Compound	Symmetry	Case	Method	Remark	Enthalpy of formation [eV per atom]	measured
Bi₄HgMgCa₂	I4̄m2, No. 119	-	HSE06	doubtful: it includes the strain energy of another functional's geometry	-0.52	-
Fe₅Si	C2/m, No. 12	ferromagnetic	LDA	-	-0.22	-
Zn₂Cd₃Te₅	Cm, No. 8	-	PET-OMAD-S (machine-learned potential)	-	-0.38	-
Zn₄AgSc	P6₃mc, No. 186	-	PBEsol	-	-0.22	-
GaTlHf₆N	F4̄3m, No. 216	-	PBEsol	-	-0.53	-
In₃AlCd₂Se₈	R3̄m, No. 166	-	PBEsol+D3(BJ)	doubtful: it includes the strain energy of another functional's geometry	-0.53	-
anatase-type SnO2	I41/amd	-	SevenNet-0 (machine-learned potential)	-	-1.62	SnO2 (P42/mnm): formation enthalpy = -1.995 eV/atom (298 K)
Mn₂AgSbTe₄	I4̄2m, No. 121	-	HSE06	not the ground state	-0.34	-
CdGe₃C₂	P3m1, No. 156	-	RPA@r2SCAN	-	0.88	-
Re4S2Te3Se3	Pm	-	r2SCAN	doubtful: it includes the strain energy of another functional's geometry	-0.17	-
Ga₂PtCe	Cmcm, No. 63	-	PET-OMat-S (machine-learned potential)	-	-0.85	-
Y2Pt3PdSn2	P3m1	-	rev-vdW-DF2	doubtful: it includes the strain energy of another functional's geometry	-0.99	-
CoRu₃NbTa₃	Amm2, No. 38	-	MACE-MPA-0 (machine-learned potential)	-	-0.26	-
AgPt₅Se	P4/mmm, No. 123	-	r2SCAN+rVV10	-	0.05	-
GaNaP	C2/m, No. 12	-	r2SCAN	-	-0.50	-
PbGeSi4N8	Pm	-	MACE-MPA-0 (machine-learned potential)	-	-0.52	-